Simulation summary

* ordered Hf0.5Zr0.5GeO4 (space group I-4, no. 82): MACE-MPA-0+D3(BJ) (machine-learned potential) shear modulus (VRH average) 94.48 GPa, Young's modulus (Voigt–Reuss–Hill average) 247.9 GPa, C11 400.2 GPa, C12 152.7 GPa, C13 141.4 GPa, C33 318.6 GPa
* ordered SrTe0.5Se0.5 (space group P4/mmm, no. 123): DFT (PBEsol) shear modulus (VRH average) 24.80 GPa, Young's modulus (Voigt–Reuss–Hill average) 61.55 GPa, ω_max(Γ) of the simulation cell 154.3 cm-1, mixing enthalpy with respect to Fm-3m SrTe and Fm-3m SrSe 39.85 meV/atom, Poisson's ratio (Voigt–Reuss–Hill average) 0.241, longitudinal acoustic velocity (polycrystalline average) 3.899 km/s
* PdPtNi2Ge2Si2 (space group Pm, no. 6): PET-OMat-S (machine-learned potential) shear modulus (VRH average) 50.72 GPa, Young's modulus (Voigt–Reuss–Hill average) 136.0 GPa, ω_max(Γ) of the simulation cell 337.8 cm-1, mixing enthalpy with respect to Pmn21 PdNiGeSi and Pmn21 PtNiGeSi 0.482 meV/atom
* La2CoNi7Zn2 (space group P-6m2, no. 187): PET-OMat-S (machine-learned potential) shear modulus (VRH average) 53.06 GPa, Young's modulus (Voigt–Reuss–Hill average) 139.0 GPa, C11 180.2 GPa, C12 90.50 GPa, C13 79.76 GPa, C33 239.2 GPa
* silicon: MACE-MPA-0 (machine-learned potential) shear modulus (VRH average) 49.14 GPa, Young's modulus (Voigt–Reuss–Hill average) 123.9 GPa, C11 127.3 GPa, C12 65.86 GPa, C44 67.29 GPa, Poisson's ratio (Voigt–Reuss–Hill average) 0.261; vs experiment: shear modulus = 66.2 GPa, Young's modulus = 170 GPa (single crystal, bulk value), C11 = 166 GPa (single crystal, 300 K), C12 = 63.9 GPa (diamond, 300 K), C44 = 79.51 GPa (300 K), Poisson's ratio = 0.22 (polycrystal, polysilicon)
* ordered Cd0.8Zn0.2S0.6Se0.4 (space group R3m, no. 160): WC shear modulus (VRH average) 16.69 GPa, Young's modulus (Voigt–Reuss–Hill average) 46.18 GPa, C11 91.48 GPa, C12 52.41 GPa
* ThS3 (space group P2_1/m, no. 11): rVV10 shear modulus (VRH average) 17.51 GPa, Young's modulus (Voigt–Reuss–Hill average) 45.30 GPa, ω_max(Γ) of the simulation cell 472.7 cm-1, Poisson's ratio (Voigt–Reuss–Hill average) 0.293
* GeHfSn2Si2N8 (space group Pm, no. 6): PET-OMat-S (machine-learned potential) shear modulus (VRH average) 49.70 GPa, Young's modulus (Voigt–Reuss–Hill average) 134.9 GPa, ω_max(Γ) of the simulation cell 951.7 cm-1, mixing enthalpy with respect to Pm GeSn3Si2N8 and Pm GeHf3Si2N8 -4.276 meV/atom, Poisson's ratio (Voigt–Reuss–Hill average) 0.357, longitudinal acoustic velocity (polycrystalline average) 6.341 km/s